compound	space group	system	functional	remark	result
o-HfO2	Pca2_1	vacancy–Y defect pair (V_O–Y_Hf), charge 0, spin 1/2, on the O site with 3 Hf at a mean 2.10 Å, about C1 symmetry, nucleus: O with 4 Hf at 2.09 to 2.33 Å, 2.2 Å from the atom with the most spin	DD-PBE0 on HSE06 geometries	the electron may be partly the host's own; the sign means little, as η is near 1	eQV_zz/h at the ¹⁷O nucleus 0.96 MHz
alpha-quartz SiO2	P3_221	F–N defect pair (F_i–N_O), total spin moment of 0 μB in the 0 charge state and 1 μB in the -1 charge state	DD-r2SCAN	-	generalized coordinate change ΔQ, charge states 0/-1 13.69 amu^½ Å; ΔR_max between charge states 0 and -1 2.78 Å